Calculated properties

Compound  Space group  Case  Functional  Lowest zone-center optical phonon frequency (negative if imaginary) [cm-1]
AlBCr2  No. 194  -1.6% uniaxial strain along [11-20]  HSE06  138.9
AgNNi3  No. 221  -  PBEsol  151.8
phi-AgIn2  -  -4.5% biaxial strain in the (110) plane  HSE06  44.19
As4MgSn2Zn  No. 7  -  PBEsol  41.83